Simulation summary

| Crystal | Case | Functional | Remark | Result |
|---|---|---|---|---|
| As vacancy with extra F near the In-terminated InAs(001)/Al$_2$O$_3$ interface | 2.0 Å inside InAs from interface 1, the cation-terminated top InAs (001) surface capped by Al$_2$O$_3$ | HISS | one site in one model; includes a wider rearrangement of the stack; the defect moves or rebonds away from this site; not checked against measurements | binding energy (positive if bound) relative to a free F atom (charge 0 before and after) 4.14 eV |
| substitutional N on an O site with added F near the amorphous Al$_2$O$_3$/amorphous InGaZnO$_4$ interface | within non-crystalline InGaZnO$_4$, 2.5 Å from interface no. 1 | r²SCAN | one site in one model; includes a wider rearrangement of the stack; its depth differs with its charge; not checked against measurements | binding energy (positive if bound) relative to a free F atom (charge +3 before and after) 4.75 eV |
| •As≡Ga3 dangling bond with an added F, near the interface of HfO$_2$ on GaAs(110) | 0.9 Å beneath interface 1 in GaAs, upper (110) GaAs–HfO$_2$ interface | r²SCAN | one site in one model; the site was built around H, so may be tight; a lower structure may be missing; the passivant doesn't stay bonded at the defect; the defect moves or rebonds away from this site; not checked against measurements | binding energy (positive if bound) relative to a free F atom (Fermi level at the VBM of GaAs) 4.66 eV; binding energy (positive if bound) relative to a free F atom (Fermi level at mid-gap of GaAs) 5.09 eV; binding energy (positive if bound) relative to a free F atom (Fermi level at the CBM of GaAs) 5.52 eV |
| V_N+F near the h-BN/1L-WSe$_2$ interface | 1.9 Å into the h-BN from interface 1 | r2SCAN+rVV10 | one site in one model; includes a wider rearrangement of the stack; its depth differs with its charge; not checked against measurements | binding energy (positive if bound) relative to a free F atom (charge 0 before and after) 6.10 eV; binding energy (positive if bound) relative to a free F atom (Fermi level at the VBM of monolayer WSe2) 4.67 eV; binding energy (positive if bound) relative to a free F atom (Fermi level at mid-gap of monolayer WSe2) 5.37 eV; binding energy (positive if bound) relative to a free F atom (Fermi level at the CBM of monolayer WSe2) 6.08 eV |
| C on O's site with added F near the interface of amorphous SiO2 on amorphous InGaZnO4 | 5.4 Å into the amorphous InGaZnO4 from interface 1 | r²SCAN | one site in one model; includes a wider rearrangement of the stack; an unsure charge correction; not checked against measurements | binding energy (positive if bound) relative to a free F atom (charge +3 before and after) 5.87 eV |
| V_N–F complex near the Si$_3$N$_4$/polar GaN interface | at a depth of 1.4 Å in GaN, measured from interface 1 between its Ga face (0001) and Si$_3$N$_4$ | HISS | one site in one model; a lower state of another sort isn't counted; not checked against measurements | binding energy (positive if bound) relative to a free F atom (Fermi level at the CBM of GaN) 4.28 eV |
| V_O–F pair near the orthorhombic Hf$_{0.5}$Zr$_{0.5}$O$_2$(100)/amorphous SiO$_2$ heterointerface | within non-crystalline SiO$_2$, 1.9 Å from interface no. 1 | HISS | one site in one model; the defect moves or rebonds away from this site; a nearby site is lower; a lower state of another sort isn't counted; not checked against measurements | binding energy (positive if bound) relative to a free F atom (Fermi level at the VBM of orthorhombic Hf0.5Zr0.5O2) 2.20 eV |
| V_O–F complex near the a-Al$_2$O$_3$/a-SiO$_2$ interface | within non-crystalline SiO$_2$, 1.7 Å from interface no. 1 | r²SCAN | one site in one model; includes a wider rearrangement of the stack; not checked against measurements | binding energy (positive if bound) relative to a free F atom (Fermi level at the CBM of amorphous Al2O3) 5.33 eV |
| an O vacancy with added F near the interface of amorphous Al2O3 on β-Ga2O3(-201) | 1.4 Å into the amorphous Al2O3 from interface 1 | HISS | one site in one model; not checked against measurements | binding energy (positive if bound) relative to a free F atom (charge +1 before and after) 7.69 eV; binding energy (positive if bound) relative to a free F atom (Fermi level at the CBM of β-Ga2O3) 6.68 eV |
| V_O–F complex near the a-HfO$_2$/a-SiO$_2$ interface | within non-crystalline HfO$_2$, 2.0 Å from interface no. 1 | HISS | one site in one model; a nearby site is lower; a lower state of another sort isn't counted; not checked against measurements | binding energy (positive if bound) relative to a free F atom (charge +1 before and after) 7.28 eV |
| SiO$_2$ layer on Si(110) | Si dangling bond (backed by three Si, a centre of the Pb family) with added F near the interface, d$_{int}$ = 0.9 Å (in Si, from interface #2) | HISS | one site in one model; the site was built around H, so may be tight; a lower structure may be missing; not checked against measurements | binding energy (positive if bound) relative to a free F atom (charge 0 before and after) 5.41 eV; binding energy (positive if bound) relative to a free F atom (Fermi level at the VBM of Si) 5.17 eV; binding energy (positive if bound) relative to a free F atom (Fermi level at mid-gap of Si) 5.41 eV; binding energy (positive if bound) relative to a free F atom (Fermi level at the CBM of Si) 5.41 eV |
| O-vacancy center plus extra F in the near-interface region of the Al$_2$O$_3$/Ge(001) structure | 0.4 Å into the amorphous Al$_2$O$_3$ from interface 1, the upper (001) face of germanium against Al$_2$O$_3$ | HSE06 | one site in one model; includes a wider rearrangement of the stack; its depth differs with its charge; not checked against measurements | binding energy (positive if bound) relative to a free F atom (Fermi level at the CBM of Ge) 4.46 eV |